[r2SCAN] alpha-quartz SiO2 (space group P3221), B on Si's site next to S on O's site, charge 0, C1 symmetry, local vibrational mode: the highest of 4, mainly a stretch of O-B (remark: its lab check passed, but had no case like this): Δω_harm (¹¹B→¹⁰B at defect B) = 30.8 cm⁻¹, ¹⁶O → ¹⁸O isotope shift of the harmonic frequency for an O atom 1.37 Å from the defect B atom = -22.4 cm⁻¹
[r2SCAN-D4/SMD//B3LYP-D4 with 12 explicit outer waters] [Fe(H2O)6]³⁺(aq) + H2NSO3⁻(aq) ⇌ [Fe(H2NSO3)(H2O)5]²⁺(aq) + H2O, ligand, in any protonation state: sulfamate (remark: the same calculation in ωB97M-V/SMD missed its lab check; the method's mean absolute error on like measurements is 1.9 log units): log10 K_assoc at T = 25 °C = -0.1
[rev-vdW-DF2] RuO4 adsorbed on Al-terminated RuAl(100) precovered with 4.7 C2H5 per nm², 1.07 nm² cell (remark: the layer rearranges into a higher form than its reference, and a lower one may exist): shortest interfacial Ru–Al bond, adsorbate Ru to surface Al = 2.45 Å, minimum Ru-Ru bond length between adsorbate and surface = 2.53 Å, shortest interfacial O–Al bond, adsorbate O to surface Al = 1.88 Å, max. Ru-O bond length (adsorbate) = 2.06 Å
[optB88-vdW//rev-vdW-DF2] reaction Ti(CH3CH(CH3)O)4(NH)* + H* → Ti(CH3CH(CH3)O)3(NH)* + CH3CH(CH3)OH* on N/Ti-terminated TiN(100) (remark: this method puts whole depositions too far uphill): energy change of the surface reaction, each species adsorbed on its own = 0.42 eV
[r2SCAN+rVV10] hydroxylated monoclinic ZrO2(001), with 7.5 bridging OH per nm², reaction O-HfCl3* + H2O → O-HfCl2(OH)* + HCl (co-reactant's ligand exchange; following O-H* + HfCl4 → O-HfCl3* + HCl; the grafted Hf is bonded to two O and one OH of the surface), 1.07 nm² cell (remark: other bonds change too): Hf–O distance for the bond formed in the reaction, in the product = 2.03 Å, H–O distance for the bond formed in the reaction, in the product = 0.97 Å
[HSE06] wurtzite BeO (space group #186), Be-site vanadium (remark: less sure for a partly filled d or f shell; the host's gap may be too narrow; this method missed its lab check): (3+/2+) level relative to the valence band maximum = 0.52 eV, (3+/2+) level's depth below the conduction band minimum = 9.04 eV, (2+/+) level relative to the valence band maximum = 1.92 eV, (2+/+) level's depth below the conduction band minimum = 7.65 eV, (+/0) level relative to the valence band maximum = 5.23 eV, (+/0) level's depth below the conduction band minimum = 4.33 eV
[r2SCAN] monoclinic HfO2, interstitial Mo atom, net spin 1 μB at charge -3 and 0 μB at charge -4 (remark: one charge is never the lowest (negative U); one charge would lose its carrier to a band; from an extrapolated curve; such values missed their lab check): lattice relaxation energy in charge state -4, starting from the relaxed structure of charge state -3 = 0.88 eV, HR factor, q = -4, starting at the q = -3 geometry = 39
[harmonic transition-state theory on r2SCAN+rVV10//rev-vdW-DF2] MoSi2(10-11) surface reaction SiCl2* → SiCl* + Cl* (hexagonal crystal structure, Si-terminated slab) (remark: the same calculation in rev-vdW-DF2 missed its lab check on barriers; the saddle has no imaginary mode on a rigid slab; the surface itself rearranges): base-10 logarithm of the forward reaction rate constant in s⁻¹ at 200 °C = 9.6, base-10 logarithm of the forward reaction rate constant in s⁻¹ at 300 °C = 10.0, base-10 logarithm of the forward reaction rate constant in s⁻¹ at 400 °C = 10.3, log10 of the reverse rate constant in s⁻¹ at 300 °C, per site at unit coverages = 5.2, log10 of the reaction probability per gas-surface collision at 300 °C = 0.0
[ωB97M-V without VV10//ωB97X-D3(BJ)] gaseous Ta(NMe2), name: (dimethylamido)tantalum: permanent dipole moment (PDM) = 1.40 D
[HSE06 on r2SCAN geometries] amorphous indium gallium zinc oxide with an atomic ratio of In:Ga:Zn = 10:1:1, H atom (of a hydroxyl; nearest O at 0.971 and 1.96 Å; its O has In at 2.20 Å (which has 5 O), In at 2.22 Å (6 O), In at 2.25 Å (5 O)) at interstitial H (charge -1; as a hydroxyl; nearest metals In at 2.4 Å, In at 2.5 Å, In at 2.5 Å, In at 2.6 Å and In at 3.1 Å) (remark: such values missed their lab check, which had only other elements; a learned potential made the glass; it may ionize in a larger cell; metals trap two of the electrons, and in HSE06 such forms are almost never as stable as charge +1; includes a lasting rearrangement of the glass): C_Q (e²qQ/h) of ²H = 0.278 MHz, quadrupolar asymmetry parameter η_Q = 0.04
[HSE06 on r2SCAN+rVV10 geometries] layered hexagonal (held flat) AlN with Mg on 16.7% of the cation sites and Ta on 8.33% of the cation sites, clamped to the wurtzite phase's (0001) plane at +2% biaxial strain, one quasi-random Al36Mg8Ta4N48 cell (remark: not checked against measurements): ΔE_v (E_v minus that of the wurtzite film, anion-referenced) = 0.94 eV, lowest unoccupied eigenvalue with the wurtzite film's set to zero (anion alignment) = -0.81 eV
[r2SCAN] amorphous In-Ga oxide (In:Ga = 3:1), Ga atom (neighbours O at 1.87, 1.91, 1.95, 1.95 and 2.04 Å; nearest metal In at 2.99 Å; 2.52 Å from the defect) at interstitial H (charge +1; as a hydroxyl; nearest metals Ga at 2.4 Å, In at 2.5 Å, Ga at 2.5 Å, In at 2.6 Å and In at 3.3 Å) (remark: such values missed their lab check; a learned potential made the glass): NQCC C_Q for Ga-71 = 12.9 MHz, quadrupolar asymmetry parameter η_Q = 0.42
[HSE06 + transition-state theory with a kT/h prefactor] oxygen vacancy (V_O) close to the interface between amorphous Al2O3 and amorphous InGaZnO4, 0.2 Å into the amorphous InGaZnO4 from interface 1, total charge +2, reaction: H in the O vacancy + H on a nearby anion → the vacancy + H2 (remark: one path at one site in one model; not checked against measurements): order of magnitude, log10(k/s⁻¹), of the forward rate with zero-point vibrational energy correction at 125 °C = -5.4, order of magnitude, log10(k/s⁻¹), of the forward rate with zero-point vibrational energy correction at 400 °C = 2.3, log10 of the reverse-reaction rate per second with zero-point vibrational energy correction, 125 °C = 3.9, log10 of the reverse-reaction rate per second with zero-point vibrational energy correction, 400 °C = 7.8
[PBEsol] H-passivated Si0.5Ge0.5(100)-2×1 surface with one H atom per dimer atom, band of the Ge-H stretch of GeH bonded to Ge and two Si (one mode per cell) at the reacting site after the step Si-H* + Hf(NMe2)4 → Si-Hf(NMe2)3* + HNMe2, 1.2 nm² cell (remark: one random arrangement of the alloy; the product may have lower forms): bond length averaged over the stretching bonds = 1.553 Å
[B2GP-PLYP-D3(BJ)//ωB97X-D3(BJ)] AsClBr⁻ + Br dissociation channel of electron attachment to an isolated AsClBr2 molecule (remark: not checked against measurements; a ground state's spin is unsure): thermochemical threshold at 0 K = 0.77 eV
[r2SCAN+rVV10] supported Fe_3 cluster on a graphene sheet, unreacted with the surface (remark: this method missed its lab check): energy of the heaped or upright form less the flat-lying form = -0.21 eV
[optB88-vdW//rev-vdW-DF2] the reaction TaCp(CO)4(g) + 3/2 [Al(N(CH3)2)3]2(g) → Al3Ta(s) + CpH(g) + 9 CH3NCH2(g) + 4 CO(g) + 4 H2(g) (remark: this method missed its lab check, putting depositions too far uphill): E_elec(products) − E_elec(reactants) = 19.32 eV, Gibbs free energy change at 200 °C for gaseous reactants and products each at 1 bar = 6.04 eV, Gibbs free energy change at 300 °C for gaseous reactants and products each at 1 bar = 3.66 eV, Gibbs free energy change at 400 °C for gaseous reactants and products each at 1 bar = 1.29 eV
[r2SCAN+rVV10] Nb(110) at a terrace loading of 3.3 Br/nm², etch step *NbBr2 + *Br → NbBr3(g) (the Nb is an adatom, and takes Br from the terrace), 1.23 nm² cell: QTAIM charge of the reacting Br atom in the transition state = -0.66 e
[HISS] missing N atom near the interface of a Si4O5N2 film on Si(001), 2.1 Å into the amorphous Si4O5N2 from interface 1, at a site bonded to 3 Si (remark: one site in one model; the defect moves or rebonds away from this site; includes a wider rearrangement of the stack; not converged with the cell's size; the same calculation in HSE06 missed its lab check): 0/-1 trap level above the silicon valence band edge = 1.29 eV
[r2SCAN+rVV10] amorphous Al2O3 film surface with an areal OH density of 7.2/nm², Mo(CO)6 adsorbed on a full inhibitor layer of hexanethiol (bound by HexSH + OH* → C6H13S* + H2O; 4.5 per nm²), less one molecule per cell,, 1.11 nm² cell (remark: not checked against measurements; one patch of a glass that a learned potential made; the slab has a lower form): energy of molecular adsorption, with negative values meaning bound = -0.55 eV
[HSE06] Si2N2O (space group #36), vacancy on the Si sublattice, charge +1, spin 1/2, about C1 symmetry, nucleus: Si with 1 O at 1.62 Å and 3 N at 1.72 to 1.73 Å, 3.42 Å from the atom with the most spin (remark: the state is in doubt; the isotropic part lacks core polarization): ²⁹Si A-tensor principal component of least magnitude = 6.66 MHz, intermediate-magnitude principal value of the ²⁹Si hyperfine tensor = 7.22 MHz, largest-magnitude principal component of A(²⁹Si) = 7.74 MHz
[r2SCAN] one added water molecule (whole or as two hydroxyls) in amorphous In-Ga oxide (In:Ga = 1:1), charge 0, as two hydroxyls, with O bonded to Ga at 1.86 Å, In at 2.14 Å, and O bonded to Ga at 2.01 Å, In at 2.41 Å, In at 2.60 Å (remark: a learned potential made the glass): highest harmonic vibrational frequency of the defect atoms (host fixed) = 3667 cm⁻¹, average partial charge of that oxygen from Bader analysis = -1.30 e
[harmonic transition-state theory on optB88-vdW//rev-vdW-DF2] reaction iPr-amd* → CH3CH(CH2)NC(CH3)NCH(CH3)CH3* + H* on Co/Si-terminated CoSi(100), iPr-amd: N,N'-diisopropylacetamidinate (remark: the same calculation in rev-vdW-DF2 missed its lab check on barriers): base-10 logarithm of the forward reaction rate constant in s⁻¹ at 200 °C = 6.3, base-10 logarithm of the forward reaction rate constant in s⁻¹ at 300 °C = 7.3, base-10 logarithm of the forward reaction rate constant in s⁻¹ at 400 °C = 8.0, log10 of the reverse rate constant in s⁻¹ at 300 °C, per site at unit coverages = 7.7
[ωB97M-V//ωB97X-D3(BJ)] gaseous SeI4, name: selenium tetraiodide (remark: not checked against measurements; probably a little low, as the bonds to iodine come out too short): vertical electron affinity = 2.82 eV, anion vertical detachment energy (after anion rearrangement) = 3.93 eV